crystal & theory & spin magnetic moment μ$_{S}$ on the platinum atom [Bohr magnetons] \\
\hline
face-centered cubic platinum & OFR2 & 0.00 \\